Computed values

## ScAlO3 (scandium aluminate) (R3c)
DFT (PBEsol) results
lattice parameter along the a axis: 5.066 Å
c-axis lattice parameter: 13.16 Å

## HfTi3O8 (I-42m)
PET-MAD-S 1.6 (machine-learned potential) results
remark: doubtful: the cell and its end members may not have kept one structure
mixing enthalpy with respect to P42/nmc HfO2 and P42/nmc TiO2: -13.98 meV/atom

## Co2GeSi (P21), (001) surface, 13.5 Å film
DFT (PBE) results
electron work function: 4.51 eV

## NbWS2Se2 (Cm)
PBE+D3(BJ) results
heat of formation: -0.88 eV/atom

## Pt2Mo-type VNi2 (Immm), (010) surface, 8.9 Å film
PET-OMat-S (machine-learned potential) results
specific surface energy: 2.81 J/m²

## zincblende indium(III) arsenide, (110) facet, 8.8 Å film
RPBE results
ionization energy: 4.83 eV
lab value: ionisation energy = 5.31 eV (single crystal, (110) face, 2.5e+15 carriers per cm³, 300 K, photoelectric emission)

## InGaN2 (R3m), (11-20) surface, 10.2 Å film
DFT (PBE) results
average nearest-neighbor distance ⟨dNN⟩: 1.981 Å
slab thickness d between the centres of the outermost atoms: 8.916 Å
minimum nearest-neighbour distance: 1.877 Å

## wurtzite aluminum nitride (P6_3mc), (10-10) facet, 5.4 Å film
rSCAN results
remark: doubtful: it includes the strain energy of another functional's geometry
specific surface energy: 2.22 J/m²

## Hf2TiSiO8 (I-4m2)
MACE-MPA-0+D3(BJ) (machine-learned potential) results
volume per atom: 11.6 Å³ per atom

## B20 nickel monosilicide (P2_13), (001) facet, 11.3 Å film
MACE-MPA-0 (machine-learned potential) results
specific surface energy: 1.24 J/m²

## Al3GaSb2As2 (Fmm2), Ge replacing Ga, 1 in 4
PBE+D3 results
remark: doubtful: it includes the strain energy of another functional's geometry
ΔE_sub: 0.98 eV

## γ-TaNO, (001) facet, 19.2 Å film
DFT (PBEsol) results
electron affinity (EA): 4.45 eV

## GaAlO3 (R3c), (11-20) facet, 9.8 Å film
PET-OMAD-S (machine-learned potential) results
specific surface energy: 1.74 J/m²

## PdNiGe2 (Pmc2_1), (010) facet, 18.0 Å film
DFT (PBE) results
electron work function: 4.31 eV

## RuNi2Si6 (Immm)
DFT (r2SCAN) results
near-Fermi-level density of states (DOS, window half-width ≈ 0.2 eV): 0.237 states/eV per atom

## ScSb3Se2Te4, sheet
DFT (PBE) results
remark: doubtful
electron affinity (EA): 4.03 eV

## MoSSe (P3m1), sheet, 1 layer
r²SCAN+D3(BJ) results
average nearest-neighbor distance ⟨dNN⟩: 2.446 Å
vertical height h between the lowest and highest atoms: 3.212 Å
lattice parameter along the a axis: 3.236 Å

## Al2CS (R3m), (11-20) facet, 8.5 Å film
MACE-MPA-0 (machine-learned potential) results
specific surface energy: 0.96 J/m²

## K3NaS2O8 (P-3m1), Cs replacing K (20-fold site), 1 in 9
PBE+D3(BJ) results
calculated widest DOS gap near the Fermi level EF: 5.541 eV
calculated energy separation between the highest filled and lowest empty states: 5.541 eV

## N-melilite La2Si3N4O3, (100) facet, 3.9 Å film
MACE-MPA-0+D3(BJ) (machine-learned potential) results
specific surface energy: 1.83 J/m²

## GaAlAsSb (Pm)
DFT (LDA) results
remark: doubtful: it includes the strain energy of another functional's geometry
heat of formation: -0.24 eV/atom

## InAlCTe (R3m), neutral Te-site vacancy, 28-atom cell
vdW-DF2 results
near-Fermi-level density of states (DOS, window half-width ≈ 0.4 eV): 0.196 states/eV per atom

## Ni7Sn4 (P-6m2), neutral Ni vacancy (site 2 of 4), 33-atom cell
DFT (PBE) results
near-Fermi-level density of states (DOS, window half-width ≈ 0.4 eV): 0.614 states/eV per atom

## Ag3In, (111) film, about 10 Å thick, with Au for the outermost In
DFT (PBEsol) results
electron work function: 4.80 eV

## vacancy-ordered double perovskite rubidium hexachloropalladate (Fm-3m), (111) facet, 5.7 Å film
vdW-DF results
calculated energy gap: 1.50 eV

## K4HfCS6 (Imm2)
DFT (r2SCAN) results
lattice parameter along the a axis: 8.179 Å
b-axis length: 11.37 Å
c-axis lattice parameter: 7.457 Å
calculated density: 2.583 g/cm3
average nearest-neighbor distance ⟨dNN⟩: 2.384 Å
minimum nearest-neighbour distance: 1.711 Å

## WMo3S4Te4 (Pm), P replacing S (site 3 of 4), 25% P
DFT (PBE) results
remark: doubtful: the average over energy may be far from the value at the Fermi level itself, and can even change the other way
near-Fermi-level density of states (DOS, window half-width ≈ 0.4 eV): 0.351 states/eV per atom

## rocksalt zirconium mononitride (Fm-3m)
DFT (PBE) results
lattice parameter along the a axis: 4.594 Å
calculated density: 7.209 g/cm3
average nearest-neighbor distance ⟨dNN⟩: 2.297 Å
average distance from Zr to its 6 nearest neighbors: 2.297 Å
lab value: a = 4.585 Å (fcc metal lattice, 298 K), density = 7.32 g/cm³ (fcc)

## cuprostibite (dicopper antimonide), neutral N interstitial, 24-atom cell, Sb-rich
DFT (r2SCAN) results
remark: doubtful: it includes the strain energy of another functional's geometry
defect formation energy: 2.54 eV

## TiAg (P4/nmm), (100) facet, 8.5 Å film
DFT (r2SCAN) results
specific surface energy: 1.81 J/m²

## HfTiW4 (F-43m), Nb replacing W, 25% Nb
RPBE+SOC results
near-Fermi-level density of states (DOS, window half-width ≈ 0.4 eV): 0.663 states/eV per atom

## Si2CGe (P3m1)
DFT (r2SCAN) results
lattice parameter along the a axis: 3.452 Å
c-axis lattice parameter: 5.896 Å